| Crystal | Space group | System | Method | Remark | Cell volume per atom [Å^3/atom] |
|---|---|---|---|---|---|
| GaAlO<sub>3</sub> | No. 161 | - | PET-MAD-S 1.6 (machine-learned potential) | - | 9.1 |
| Mg2ZnO3 | P63mc | - | MACE-MPA-0 (machine-learned potential) | - | 12.2 |
| Pr<sub>2</sub>Co<sub>7</sub>BP<sub>2</sub> | No. 191 | - | PBE | - | 13.3 |
| Zn<sub>3</sub>STe<sub>2</sub> | No. 139 | - | PBEsol | - | 21.0 |
| Bi<sub>2</sub>RuFeO<sub>6</sub> | No. 146 | uniaxial [0001] strain of +2.4% | MACE-MPA-0 (machine-learned potential) | - | 13.2 |
| VRuNb2O8 | Immm | -1% biaxial strain in the (001) plane | PBEsol | doubtful | 10.7 |
| LaTiAl2O6 | I-42m | at 1.5 GPa | PBE | - | 10.2 |
| Cu<sub>3</sub>CSe | No. 38 | - | PET-MAD-S 1.6 (machine-learned potential) | - | 12.6 |